Simulation summary

interstitial H in a stack of monoclinic HfO2(010) between TiN(001) electrodes, 4.2 Å from the electrode's outer plane at interface 1, in the monoclinic HfO2, 9.4×10¹³ per cm² / DFT (r2SCAN) (remark: one site in one model; includes another atom's leaving its site) / Bader charge transfer from defect to electrode, in electrons gained by the electrode -0.40 / Bader charge of the H atom -0.57 e / nearest-neighbor distance of the H atom, to Hf 1.97 Å